Calculated properties

1. rubidium fluoride (100) covered by LaCuO₂ (011̄2): r²SCAN+rVV10 with HSE06 band edges band offset VBM(LaCuO₂) − VBM(RbF) 3.98 eV, band offset CBM(LaCuO₂) − CBM(RbF) 0.0527 eV
2. Mg₂ScO₃ (Immm): r2SCAN meta-GGA first-step mass gain due to Mg uptake 274.7 %
3. germanium (100) grown on barium magnesium tungstate (100): r²SCAN+rVV10 separation work 1.33 J m⁻², shortest film–substrate distance 1.85 Å, interface dipole potential step ΔV 3.02 eV
4. ZrGeTe₄ (010) covered by magnesium silicon arsenide (110): r²SCAN+rVV10 with HSE06 band edges band offset VBM(MgSiAs₂) − VBM(ZrGeTe₄) -0.948 eV, band offset CBM(MgSiAs₂) − CBM(ZrGeTe₄) 0.170 eV
5. zinc fluoride (110)/nickel (111) interface: r²SCAN+rVV10 (remark: this method failed a lab check: a work of adhesion's change between two substrates) ideal work of separation (W_sep) 0.830 J m⁻², min(W_sep, 2γ_metal) 0.828 J m⁻², angle of contact 132 °
6. silver (100) grown on cubic lead titanate (100): r²SCAN+rVV10 (remark: this method failed a lab check: work of separation) separation work 1.04 J m⁻²
7. 2D heterostructure Bi₂Te₂S/SiH: r²SCAN+rVV10 with HSE06 band edges band offset CBM(Bi₂Te₂S) − CBM(SiH) -2.26 eV
8. Fd-3m Ca2Nb2O7(110) on Fd-3m Gd2Ti2O7(110): r²SCAN+rVV10 separation work 2.87 J m⁻², shortest film–substrate distance 1.93 Å, interface dipole potential step ΔV 0.400 eV
9. P21/c Pd7Se2(001) on P4/nmm LaCuOS(001): r²SCAN+rVV10 with HSE06 band edges (remark: this method failed a lab check: a barrier's change between two metals on one substrate) electron Schottky barrier 1.91 eV, hole Schottky barrier 0.949 eV
10. calcium oxide (100) covered by strontium oxide (100): r²SCAN+rVV10 with HSE06 band edges band offset VBM(SrO) − VBM(CaO) 0.0739 eV, band offset CBM(SrO) − CBM(CaO) -0.463 eV
11. thallium antimony telluride (011̄2) covered by praseodymium bromide (101̄0), lattice match 2: r²SCAN+rVV10 with HSE06 band edges (remark: 4f levels left out) band offset VBM(PrBr₃) − VBM(TlSbTe₂) -2.56 eV, band offset CBM(PrBr₃) − CBM(TlSbTe₂) 1.64 eV
12. HfRu (110) grown on V₃B₂ (201): r²SCAN+rVV10 separation work 4.78 J m⁻², shortest film–substrate distance 2.27 Å, work function of HfRu minus that of V₃B₂ -0.244 eV